Simulation summary

Task: estimate the r²SCAN result for crystalline Nb3W on amorphous ZrO2 with 7 O/nm² between them (remark: a learned potential made the glass; this method failed its lab check).
Answer: effective work function 3.963 eV

Task: estimate the r2SCAN+rVV10 result for α-Zn2SiO4(11-20) covered by bcc V(110) (remark: this method failed a lab check: work of separation).
Answer: work of separation 3.02 J/m²

Task: estimate the r2SCAN+rVV10 result for P63/mcm Hf5Ge3(10-10) on P21/c Ca3WO6(010).
Answer: shortest distance across 1.91 Å and interface dipole 0.80 eV

Q: What does r2SCAN+rVV10 with HSE06 band edges give for Ru(0001) on MgGa2O4(001)?
A: The electron barrier is 1.45 eV.

Q: What does a dielectric-dependent hybrid with spin–orbit coupling give for the K0.5Na0.5NbO3/Sr0.5Ca0.5HfO3 heterojunction on Y0.5Bi0.5Sc0.5Lu0.5O3(001)?
A: The hole barrier from the first layer into the second is 0.657 eV, the computed first layer's gap is 2.846 eV and the computed second layer's gap is 6.493 eV.

Q: What does r2SCAN+rVV10 give for cubic SiC2N4(100) covered by tetragonal Ti5Se4(110) (remark: this method failed a lab check: work of separation)?
A: The work of separation is 0.79 J/m².

Q: What does r²SCAN give for crystalline Ti3HfN4/a-ZrO2, with 2 interfacial O atoms per nm² (remark: a learned potential made the glass; this method failed its lab check)?
A: The effective work function is 4.046 eV.

Task: estimate the r2SCAN+rVV10 with HSE06 band edges result for rhombohedral ZnPtF6(01-12) contacted by cubic ScB12(110) (remark: this method failed a lab check: a barrier's change between two metals on one substrate).
Answer: electron barrier 1.82 eV and hole barrier 2.44 eV